When the (10-10) surface of Hf3Zr3AuSb2 (space group P-62m) (20.0 Å film) is calculated with PET-OMat-S (machine-learned potential), the surface energy is 1.51 J/m².
When the (111) surface of USn3 (space group Pm-3m) (5.2 Å film) is calculated with MACE-MPA-0 (machine-learned potential) (remark: not the ground state), the surface energy is 0.74 J/m².
We ran DFT (r2SCAN) on a (001) slab of Ba$_2$Ag$_2$S$_2$Se (space group C2/m) (5.9-Å-thick slab) and found that its surface energy is 0.34 J/m².
When a (101) slab of lanthanum silver fluoride (LaAgF$_4$) (space group P4/mmm) (6.6-Å-thick slab) is calculated with hybrid DFT (HSE06), the surface energy is 0.32 J/m².